Calculated properties

When the point defect Sn_In^{×} in Ni3InSnS2 in #166 (28-atom cell) is calculated with optB88-vdW, the DOS within ~0.4 eV of EF is 0.510 states/eV per atom.
We ran vdW-DF2 on the point defect v_S^{×} (site 3 of 6) in Mo3VS6Se2 in #156 (36-atom cell) and found that its DOS within ~0.4 eV of EF is 0.232 states/eV per atom, its spin polarization ratio near the Fermi energy is -22.84 %, its net spin magnetization integrated over the cell is 2.382 Bohr magnetons and its max. atomic spin moment ms is 0.756 Bohr magnetons.
We ran DFT-PBEsol on the point defect V_S^{×} (site 3 of 4) in Y2MnS4 in #36 (28-atom cell) (remark: not the ground state) and found that its DOS within ~0.4 eV of EF is 0.142 states/eV per atom, its spin polarization ratio near the Fermi energy is -67.75 %, its net spin magnetization integrated over the cell is 18 Bohr magnetons and its max. atomic spin moment ms is 4.183 Bohr magnetons.
We ran DFT-r2SCAN on the point defect As_Si (5-fold site) in Ba2Au4AgSi3 in #21 (1 in 9) and found that its DOS within ~0.4 eV of EF is 0.348 states/eV per atom.